We ran r2SCAN on Fe$_2$NiY (space group No. 166) and found that its ρλ along the worst axis is 17.9 ×10⁻¹⁶ Ω m² and its transport spin polarisation is 58 %. When CaCo$_2$Ga$_5$ (space group No. 71) is calculated with r2SCAN, the CIELAB lightness L* is 76, the CIE a* is 2, the CIE 1976 b* coordinate is 7 and the chroma in the CIE L*a*b* colour space is 7.